| Formula | System | Theory | Remark | Segregation energy from the same sort of site in bulk CuAl2 (negative if bound) at the most stable site [eV] |
|---|---|---|---|---|
| substitutional Ag on Al sites at the θ-CuAl2 (101)[010] symmetric tilt boundary | 1.08 solute atoms per nm² | RPBE | not checked against measurements; a lower structure of the clean boundary exists | -0.28 |